First-principles data

Cu2MnSiS4 (I-42m), (100) face, 5.3 Å thick; DFT (PBEsol); electron affinity: 4.26 eV
SrGe2P2 (R-3m), free-standing 2D crystal, number of layers: 1; HISS (remark: doubtful: this k-mesh is coarse for a metal); electron affinity: 3.76 eV
RbGeVCl6 (P312), (11-20) surface, 13.0 Å film; HSE06 hybrid DFT; electron affinity: 4.69 eV
α-PbO2 (Pbcn), (010) surface, 8.9 Å film; GAM; electron affinity: 6.83 eV
ilmenite-type calcium tin oxide, (11-20) face, 11.0 Å thick; SCAN+rVV10; electron affinity: 3.71 eV
LiSnBr3 (Cmc21), free-standing 2D crystal, 2-layer stack; rev-vdW-DF2; electron affinity: 3.94 eV
CaHgO2 (R-3m), (11-20) face, 3.6 Å thick; DFT-LDA; electron affinity: 2.38 eV
BiSF, O_S in a sheet, x_O = 14.3%; DFT (PBEsol) (remark: doubtful); electron affinity: 5.06 eV
Sr2SnS3 (C2/c), (110) face, 10.8 Å thick; HSE06 hybrid DFT; electron affinity: 1.67 eV
Ga2PBi (I-42d), (110) surface, 8.3 Å film; r2SCAN meta-GGA; electron affinity: 3.77 eV
CsHIF7 (P-1), (100) face, 10.2 Å thick; r2SCAN meta-GGA; electron affinity: 2.68 eV
CsSnFBr2 (P21/m), (010) face, 6.6 Å thick; r2SCAN+D3(BJ)+SOC (remark: doubtful: the cells may differ in a second way, such as a distortion that only some of them made, so their differences needn't come from the stated change); electron affinity: 2.32 eV
Hf2TiS2Se4, free-standing 2D crystal; MS-B86bl; electron affinity: 5.15 eV
CaMnCl6, v_Ca^{0} in a sheet, 32-atom supercell; HSE06 hybrid DFT; electron affinity: 7.84 eV
ordered In0.2Ga0.8Sb (I-4), (100) face, 19.6 Å thick; DFT-LDA; electron affinity: 4.16 eV
InVO4, (001) film, about 7 Å thick; mTASK; electron affinity: 3.99 eV